We ran LDA+U on a freestanding sheet of AsCuO2 (P-1, no. 2) (3L) and found that its CBM depth below vacuum is 3.53 eV.
When the (11-20) surface of RbGeSbBr6 (P312) (3.6 Å film) is calculated with DFT-r2SCAN, the CBM depth below vacuum is 3.73 eV.
We ran DFT-HSE06 on the (010) surface of La3NPBi (P21/m) (8.6 Å film) and found that its CBM depth below vacuum is 2.20 eV.
We ran DFT-r2SCAN on a (010) slab of AgMnO2 (C2/m, no. 12) (film thickness 8.6 Å) (remark: not the ground state) and found that its CBM depth below vacuum is 3.83 eV.
We ran DFT-HSE06 on a (10-11) slab of Bi2O6Zn (P-31m, no. 162) (film thickness 9.7 Å) and found that its CBM depth below vacuum is 6.91 eV.
We ran r2SCAN+D3(BJ)-ATM on a (110) slab of MoO2 (Fm-3m, no. 225) (film thickness 8.7 Å) and found that its CBM depth below vacuum is 3.39 eV.
We ran WC on a (100) slab of HfO2 (P4_2/nmc, no. 137) (film thickness 3.6 Å) and found that its CBM depth below vacuum is 2.25 eV. When HfO2 (phase not stated) is measured, the electron affinity is 2.7 eV.
We ran TASK on a (100) slab of Cl4Sr (P-1, no. 2) (film thickness 15.3 Å) and found that its CBM depth below vacuum is 4.68 eV.
When a (010) slab of Rh2O3(II)-type Ga2O3 (film thickness 5.0 Å) is calculated with DFT (LDA), the CBM depth below vacuum is 5.55 eV. In experiments on Ga2O3 (C2/m), the electron affinity is 4 eV.
When the (11-20) surface of Sr2CN2F2 (P-3m1) (6.0 Å film) is calculated with optB88-vdW, the CBM depth below vacuum is 1.56 eV.
We ran DFT-HSE06 on the (100) surface of Rb2HgGeSe4 (I-4) (7.7 Å film) and found that its CBM depth below vacuum is 3.37 eV.
When a (001) slab of YAP (AlO3Y) (film thickness 10.3 Å) is calculated with DFT-PBEsol, the CBM depth below vacuum is 2.49 eV.